We ran DFT-r2SCAN on the (100) surface plane of monoclinic AgS$_4$SrTa [P2$_1$/m] (11.8-Å-thick slab) and found that its conduction band minimum below the vacuum level is 4.02 eV.
When the (010) surface plane of orthorhombic GeMo$_3$Si$_5$ [Imm2] (4.8-Å-thick slab) is calculated with DFT-PBEsol, the γ$_{surf}$ is 2.94 J/m2.
When a Sn atom occupying a Ga lattice site in tetragonal GaPdRhTi [I$\bar{4}$m2] (1 out of 8) is calculated with DFT-HSE06, the electronic density of states near the Fermi level (within about 0.4 eV) is 0.404 states/eV per atom.
We ran optB88-vdW on the (100) surface plane of orthorhombic CaN$_2$Ti [Pmmn] (9.0-Å-thick slab) and found that its conduction band minimum below the vacuum level is 2.56 eV.